Computed values

compound	space group	method	result
EuPt4In	F-43m	r²SCAN+U	Curie temperature 39 K; mean field temperature 42 K; Curie Weiss temperature 42 K; magnon bandwidth 3.9 meV
Rb2IrBr5Cl	I4mm	r²SCAN	Curie temperature 136 K; mean field temperature 178 K; Curie Weiss temperature 178 K
Ag5Co3F12	P-62m	r²SCAN	Curie temperature 13 K; mean field temperature 28 K; Curie Weiss temperature 28 K; magnon bandwidth 8.1 meV; spin wave stiffness 7.2 meV Å²; exchange stiffness 0.11 pJ/m
ZrTiTa2	F-43m	r²SCAN	Curie temperature 490 K; mean field temperature 668 K; Curie Weiss temperature 382 K; spin wave stiffness 584 meV Å²; exchange stiffness 4.4 pJ/m
Ba3PtO5	P4/mbm	r²SCAN	Curie temperature 109 K; mean field temperature 124 K; Curie Weiss temperature 124 K; magnon bandwidth 44 meV
V3MoRu2	P4/mmm	r²SCAN	Curie temperature 151 K
BiCoRuO6	P312	r²SCAN	Curie temperature 160 K; mean field temperature 181 K; Curie Weiss temperature 181 K; magnon bandwidth 62 meV; spin wave stiffness 366 meV Å²; exchange stiffness 2.9 pJ/m
VO2Te	C2/m	r²SCAN	Curie temperature 131 K
CaCu3Cr2Sb2O12	Pn-3	r²SCAN	Curie temperature 128 K; mean field temperature 180 K; Curie Weiss temperature -97 K; magnon bandwidth 82 meV; exchange stiffness 1.9 pJ/m
Sr2LaIrO6	R-3	r²SCAN	Curie temperature 113 K; spin wave stiffness 202 meV Å²; exchange stiffness 1.1 pJ/m
KCu6Cl12	R-3	r²SCAN	Curie temperature 60 K; mean field temperature 88 K; Curie Weiss temperature 88 K
pyrochlore iridate Lu2Ir2O7	-	r²SCAN	Curie temperature 86 K; magnon bandwidth 208 meV
Eu3(BO3)2	C2/c	r²SCAN+U	Curie temperature 24 K; mean field temperature 35 K; Curie Weiss temperature 34 K; magnon bandwidth 4.7 meV; spin wave stiffness 5.4 meV Å²; exchange stiffness 0.31 pJ/m
La2Sc2CBi2	I4/mmm	r²SCAN	Curie temperature 93 K; mean field temperature 117 K; Curie Weiss temperature 116 K; magnon bandwidth 264 meV
Ba2CaRuO6	Fm-3m	r²SCAN	Curie temperature 85 K
FeGa4Al	I4/mcm	r²SCAN	Curie temperature 445 K; mean field temperature 501 K; Curie Weiss temperature 501 K; magnon bandwidth 271 meV
CrPSe3	P21/m	r²SCAN	Curie temperature 115 K; mean field temperature 205 K; Curie Weiss temperature 205 K; magnon bandwidth 63 meV; spin wave stiffness 84 meV Å²; exchange stiffness 0.90 pJ/m
TiMnSb	Pnma	r²SCAN	Curie temperature 759 K; mean field temperature 1130 K; Curie Weiss temperature 1130 K; magnon bandwidth 434 meV
SrNi2TeO6	R3	r²SCAN	Curie temperature 126 K; mean field temperature 222 K; Curie Weiss temperature -245 K; magnon bandwidth 60 meV
TiVNi6	P-6m2	r²SCAN	Curie temperature 128 K; spin wave stiffness 588 meV Å²; exchange stiffness 2.5 pJ/m
LiTl2MnI6	P-1	r²SCAN	Curie temperature 44 K; mean field temperature 56 K; Curie Weiss temperature 56 K; magnon bandwidth 13 meV
AgFeCr4Se8	F-43m	r²SCAN	Curie temperature 265 K; mean field temperature 438 K; Curie Weiss temperature -180 K; magnon bandwidth 112 meV; spin wave stiffness 214 meV Å²; exchange stiffness 2.0 pJ/m
Mg2Ni6N	Fm-3m	r²SCAN	Curie temperature 29 K; mean field temperature 31 K; Curie Weiss temperature 31 K; spin wave stiffness 1030 meV Å²; exchange stiffness 2.9 pJ/m
Ti4Mn3Ru	P4/mmm	r²SCAN	Curie temperature 793 K; mean field temperature 1040 K; Curie Weiss temperature 1010 K; magnon bandwidth 581 meV